Calculated properties

Compound  Case  Theory  Remark  Binding energy of one added Na atom [eV]  Voltage for one added Na atom [V]
o-Zr₃N₄  Na interstitial (Naᵢ)  r2SCAN  may include the filling of a band  -2.68  -2.68
monoclinic SrAl₂O₄  Na interstitial (Naᵢ)  r2SCAN  may include the filling of a band  -1.84  -1.84